{"compound": "MoP", "space_group": "P-6m2", "system": "free-standing 0.48 nm thick (0001) film, 3 atomic layers, both faces P-terminated", "method": "r2SCAN", "remark": "not checked against measurements", "E − E_bulk per atom (0 K, μ of excess atoms set to that of black P) [eV/atom]": 0.665, "excess energy normalized to nominal surface area (T = 0 K, μ of extra atoms taken from black P) [J m⁻²]": 1.76}
{"compound": "CoAl (cobalt monoaluminide)", "space_group": "Pm-3m, #221", "system": "substrate-free layer, 1.22 nm thick, parallel to the (111) plane, 15 atomic layers, symmetric Al termination", "method": "r2SCAN on rescaled PBEsol geometries", "remark": "not checked against measurements", "excess energy with respect to bulk at 0 K with metallic aluminum as the reference for surplus atoms [eV/atom]": 0.236, "surface energy per nominal area at 0 K (excess atoms referenced to Al metal) [J m⁻²]": 2.06}
{"compound": "TiSi2 (titanium disilicide)", "space_group": "Fddd, #70", "system": "unsupported nanowire of diameter 0.44 nm with its axis along [010], made, a shortest and c longest, Ti3Si6 per period, 9 atoms in total", "method": "PBEsol on rescaled r2SCAN geometries", "remark": "not checked against measurements; partly reconstructed from the ideal cut", "energy ΔE above the bulk crystalline phase (T = 0 K) [eV/atom]": 1.622, "(E − E_bulk)/A at 0 K (A the nominal surface area) [J m⁻²]": 2.07}
{"compound": "Ta (tantalum metal)", "space_group": "Im-3m, #229", "system": "substrate-free layer, 0.5 nm thick, parallel to the (100) plane, 3 monolayers", "method": "RPBE on rescaled r2SCAN geometries", "remark": "not checked against measurements", "energy ΔE above the bulk crystalline phase (T = 0 K) [eV/atom]": 1.082, "(E − E_bulk)/A at 0 K (A the nominal surface area) [J m⁻²]": 2.33}
{"compound": "Pt", "space_group": "Fm-3m", "system": "free-standing 1.36 nm thick (111) film, 6 atomic layers", "method": "RPBE on rescaled PBEsol geometries", "remark": "not checked against measurements", "energy ΔE above the bulk crystalline phase (T = 0 K) [eV/atom]": 0.182, "(E − E_bulk)/A at 0 K (A the nominal surface area) [J m⁻²]": 1.27}
{"compound": "WC (tungsten monocarbide)", "space_group": "P-6m2, #187", "system": "substrate-free layer, 1.28 nm thick, parallel to the (0001) plane, 9 atomic layers, symmetric W termination", "method": "RPBE on rescaled r2SCAN geometries", "remark": "not checked against measurements", "excess energy with respect to bulk at 0 K with metallic tungsten as the reference for surplus atoms [eV/atom]": 0.324, "surface energy per nominal area at 0 K (excess atoms referenced to W metal) [J m⁻²]": 3.14}
{"compound": "Cu", "space_group": "Fm-3m", "system": "free-standing 3.03 nm thick (110) film, 24 atomic layers", "method": "RPBE on rescaled r2SCAN geometries", "remark": "not checked against measurements", "energy ΔE above the bulk crystalline phase (T = 0 K) [eV/atom]": 0.064, "(E − E_bulk)/A at 0 K (A the nominal surface area) [J m⁻²]": 1.28}
{"compound": "TaN (tantalum mononitride)", "space_group": "P-6m2, #187", "system": "substrate-free layer, 1.3 nm thick, parallel to the (0001) plane, 9 atomic layers, symmetric Ta termination", "method": "PBEsol on rescaled r2SCAN geometries", "remark": "not checked against measurements", "excess energy with respect to bulk at 0 K with metallic tantalum as the reference for surplus atoms [eV/atom]": 0.350, "surface energy per nominal area at 0 K (excess atoms referenced to Ta metal) [J m⁻²]": 3.41}